r²SCAN predicts that a (10-10)-oriented rhombohedral Pb4S2SeTe surface [R-3m] (3.7 Å thick film) has a surface energy of 0.4 J/m^2.
GGA-PBEsol predicts that phosphorus at the sulfur position in a sheet of Cu2VS4 (1 of 16 replaced) has a density of states N(E) averaged over approximately EF ± 0.4 eV of 0.349 states/eV per atom.